First-principles data

DFT-r2SCAN predicts that CoMnO3 [R3] (remark: doubtful) has a lowest optical phonon at the zone centre (negative if imaginary) of 168.8 cm⁻¹.
DFT-HSE06 predicts that ordered Mg0.5Zn0.5S0.625Se0.375 [R3m] has a calculated smallest direct gap of 2.918 eV.
DFT (LDA) gives tricarbon disulfide [Cmce] (at p = 1 GPa) a volume of 17.0 Å³ per atom.
MS0 predicts that Cs2LiOCl [P4/mmm] (remark: doubtful) has a hole mass (harmonic mean over directions) of 1.377 m_e.
DFT-r2SCAN predicts that Cs3RbMg4Bi4 [I4mm] has an electron effective mass of 0.11 electron masses.
vdW-DF3-opt1 predicts that Zr3TeSe5 [P31m] has a calculated smallest direct gap of 0.881 eV.
DFT-r2SCAN predicts that RePt8 [I4/mmm] (remark: without LO-TO splitting) has a highest zone-center phonon of 174 cm⁻¹.
DFT-r2SCAN gives Ta2Ru [P-3m1] a volume of 16.3 Å³ per atom.
DFT-PBEsol predicts that Ti3NbIn2 [P4/mmm] (at p = 10 GPa) has a lowest optical phonon at the zone centre (negative if imaginary) of 102.8 cm⁻¹.
rVV10 predicts that ScNi4Au [F-43m] (uniaxially strained by +3.6% along [111]) has a volume of 13.5 Å³ per atom.
GW (G0W0@r2SCAN) predicts that HfSSe [Pnma] has a calculated smallest direct gap of 1.640 eV.
PET-OMat-S (machine-learned potential) predicts that zinc-blende gallium mononitride [F-43m] has a mean lattice thermal conductivity at 300 K of 185.9 W/(m K) and a mean lattice thermal conductivity at 300 K with a single isotope of each element of 265.3 W/(m K). As measured, GaN (P63mc) has a thermal conductivity of 2.3 W/(cm K) (bulk).
HSEsol predicts that diindium selenide [P-3m1] has a calculated band gap of 0.00 eV.
DFT-PBEsol gives CaCo2SiGe [I4mm] a resistivity times mean free path, ρλ (in the basal plane) of 18.27 10⁻¹⁶ Ω m², a resistivity times mean free path, ρλ (along c) of 12.88 10⁻¹⁶ Ω m², a Poisson's ratio (Hill average) of 0.228, a longitudinal speed of sound in a polycrystal of 6.193 km/s, a transverse speed of sound in a polycrystal of 3.677 km/s and an elastic Debye temperature of 491.0 K.
DFT-r2SCAN predicts that MnAlGe [I4mm] (on the lattice of MnAlSi) has a lowest optical phonon at the zone centre (negative if imaginary) of 263.8 cm⁻¹.
DFT-HSE06 predicts that AuSn2 [R-3m] (+1.5% shear strain between [11-20] and [0001]) has a calculated band gap of 0.00 eV. In experiments on unstrained AuSn2 (Pbca), the band gap is 0 eV (a metal, no gap).
PET-MAD-S 1.6 (machine-learned potential) predicts that delafossite ScCuO2 [R-3m] (-3.6% [0001] uniaxial strain, lateral dimensions fixed) has an energy relative to the unstrained cell of 22.05 meV/atom and a uniaxial stress, positive in tension of -15.81 GPa.
DFT-PBEsol gives Sc2MnAgC [P4/mmm] a volume of 15.5 Å³ per atom.
PET-OMAD-S (machine-learned potential) predicts that ordered Sn0.375Ge0.375Si0.25 [R3m] has an elastic constant C44 of 14.67 GPa, a Poisson's ratio (Hill average) of 0.333, a Vickers hardness (empirical estimate) of 3.116 GPa, a longitudinal speed of sound in a polycrystal of 4.051 km/s, a transverse speed of sound in a polycrystal of 2.029 km/s and an elastic Debye temperature of 228.4 K.
HSE03 predicts that sulfuryl azide fluoride [Cc] (at p = 1 GPa) has a calculated band gap of 5.78 eV.
DFT-HSE06 gives HfTiO4 [P21/m] a calculated band gap of 5.23 eV. Experiment gives HfTiO4 (orthorhombic, Pbcn) an optical gap of 3.42 eV (film, annealed, indirect allowed transition, XPS Hf:Ti 0.38:0.62, optical absorption).
DFT-PBEsol gives Ti3NbCu2 [P4/mmm] (keeping the Ti3NbPd2 lattice) a mean distance to the nearest neighbour of 2.723 Å and a mean distance from the Cu site to its 14 nearest neighbours of 2.901 Å.
PET-MAD-S 1.6 (machine-learned potential) gives Cu3AsSe4 [I-42m] a volume of 21.4 Å³ per atom.
CHGNet 0.3.0 (machine-learned potential) predicts that VFe3 [Pm-3m] has a volume of 11.1 Å³ per atom.